First-principles data

Formula & Symmetry & Method & Remark & CBM effective mass [m_0] \\
\hline
Cs₂PbClI₃Br₂ & Fmm2 & hybrid DFT (HSE06) & - & 0.27 \\
SrMgBr₂ & R-3m & DFT (r2SCAN) & - & 0.28 \\
YSbS3 & P21/m & DFT (PBEsol) & - & 0.73 \\
BaCa3SbTe2Cl & Immm & mBEEF & doubtful & 0.47 \\
InGaSTe & Pm & DFT-LDA & - & 0.22 \\
Ti₃S₂O₄ & C2/m & HSE06+D3(BJ) & doubtful & 1.68 \\
Rb₂LiBi & Cmcm & TASK & - & 0.24 \\
YLiSe₂ & P-3m1 & DFT-LDA & - & 0.47 \\
Sr₂ZnSbBi & Cmc2₁ & optB88-vdW & doubtful: the gap is so narrow that the bands may be inverted & 0.06 \\
As2OS2 & P1 & HSE06+D3(BJ) & - & 0.28 \\
Cs₃Tl₂InO₆ & C2/m & DFT-LDA & - & 0.28 \\
NaLiLaYTe₄ & P2/m & mBJ & doubtful & 0.65 \\
TaNbO₂I₆ & Cm & rVV10 & doubtful & 4.12 \\
BaNb2O6 & Pbam & HISS & - & 0.93 \\
K₄Pt₂Se₃S & C2 & DFT (PBEsol) & - & 0.55 \\
BiSb₃Se₄Te₂ & R3m & DFT-LDA & - & 0.13 \\